We ran DD-PBE0 on HSE06 geometries on vanadium (V, which isn't a vacancy) on In's site in bixbyite In2O3 (space group Ia-3) (charge 0, spin 1, on the In site with 6 O at a mean 2.19 Å, about C2 symmetry, nucleus: In with 6 O at 2.13 to 2.24 Å, 3.82 Å from the atom with the most spin, mean of 2 alike) and found that its NQCC of ¹¹⁵In is 140 MHz and its Voronoi atomic spin population ρ is 0.001 electrons.